Computed values

Q: What does DFT (PBEsol) give for Cu3Mo4O12 [No. 204]?
A: The mean atomic volume is 11 Å3/atom.

Task: estimate the DFT (LDA) result for AgCaTeBr [No. 166] (remark: doubtful: it includes the strain energy of another functional's geometry).
Answer: ΔH_f -1.3 eV/atom

Q: What does DFT (PBEsol) give for Mg2Cd3Te5 [No. 160] (+2.4% biaxial strain in the (0001) plane, other dimensions held)?
A: The hole effective mass (harmonic mean over directions) is 0.237 m_0, the strain-induced change in total energy is 10.03 meV per atom and the mean in-plane stress σ_∥ (positive = tensile) is 1.984 GPa.

Q: What does DFT (PBEsol) give for TlHgCuTe3 [No. 8]?
A: The lowest zone-centre optic mode frequency (negative when imaginary) is 26.56 1/cm.

Task: estimate the DFT (r2SCAN) result for iron digermanide [No. 123] (spins alternating (110) planes).
Answer: net spin moment 0.0 μB/atom

Q: What does DFT (PBEsol) give for double perovskite strontium aluminum tantalate?
A: The strong-absorption onset (α = 10 μm⁻¹) is 4.361 eV, the R(589 nm) is 14.87 %, the refractive index n (λ = 589 nm) is 2.255, the k (589 nm) is 0.000 and the refractive index n (λ = 193 nm) is 1.999.

Q: What does DFT (PBEsol) give for FeCeSi2 [No. 63]?
A: The ΔH_f is -0.7 eV/atom.

Task: estimate the hybrid DFT (HSE06) result for Ga2Ca [No. 191] (remark: doubtful: it relaxed to a cell whose proportions differ from the given one's by over 8%).
Answer: DOS within ~0.2 eV of E_F 0.381 states/eV per atom and average v_F 6.830 10⁵ m/s